DFT results

GeSi2 [I-4m2, #119], uniaxial strain ε = +1% along [001] | GFN1-xTB (tight binding) | volume: 22.8 A^3/atom
TaNb3N4 [Pm, #6] | PET-OMat-S (machine-learned potential) | G_Hill: 51.13 GPa | VRH Young's modulus: 141.9 GPa
MgNiO2 [P3m1, #156], lattice fixed to that of FeNiO2 | AM05 | computed band gap Eg: 0.38 eV
Hf3Ni2Si3 [Cmcm, #63], (100) in-plane biaxial strain of +3.6%, no out-of-plane cell relaxation | PET-MAD-S 1.6 (machine-learned potential) | strain energy per atom: 37.43 meV atom⁻¹ | direction-averaged in-plane stress σip (positive for tension): 10.34 GPa
FeCS3 [R-3c] | r2SCAN (remark: doubtful: it includes the strain energy of another functional's geometry) | enthalpy of formation: 0.06 eV atom⁻¹
Sc3Mn2Ge3 [Cmcm, #63] | PBE | net magnetization: 0.00 μB/atom
Cd4SSe2Te [Pm, #6], uniaxial strain ε = +1.5% along [010] | PBE | volume: 30.5 A^3/atom
Co3Ni2Si10 [I4/mmm, #139], ε_biax = -0.8% in the (110) plane | PBE | D(E) averaged from about 0.4 eV below to about 0.4 eV above EF: 0.221 states/eV per atom | strain energy per atom: 1.102 meV atom⁻¹ | direction-averaged in-plane stress σip (positive for tension): -1.645 GPa
Na2TaNbO6 [R3, #146] | PBE0@PBE | computed lowest direct band-gap energy E_dir: 5.246 eV
InBC [P-6m2, #187] | PBE (remark: doubtful) | D(E) averaged from about 0.2 eV below to about 0.2 eV above EF: 0.265 states/eV per atom
SrAl2SnO6 [Imm2] | MACE-MPA-0 (machine-learned potential) | lowest zone-center optical phonon frequency (negative if imaginary): -111.4 1/cm
SrCu2Sb2 [P-4m2, #115] | LDA | D(E) averaged from about 0.2 eV below to about 0.2 eV above EF: 0.343 states/eV per atom
La2ScHf [Pmm2, #25] | PBEsol | enthalpy of formation: 0.24 eV atom⁻¹
YScGaN3 [P3m1], -1% biaxial strain in the (0001) plane | PET-OMAD-S (machine-learned potential) | volume: 11.4 A^3/atom
MgSO [R3m], +1.6% biaxial strain in the (0001) plane | PBEsol | volume: 14.8 A^3/atom
Sn2Mo2SSe7 [P3m1, #156], ε_biax = +1.6% in the (11-20) plane | rev-vdW-DF2 | D(E) averaged from about 0.4 eV below to about 0.4 eV above EF: 0.388 states/eV per atom | strain energy per atom: 2.718 meV atom⁻¹ | direction-averaged in-plane stress σip (positive for tension): 1.140 GPa